First-principles data

Cu2CaF8 (I422)
functional: r2SCAN
volume: 13.2 Å³ per atom

Ga2Ni3Ba (C2/m)
functional: r2SCAN
volume: 18.5 Å³ per atom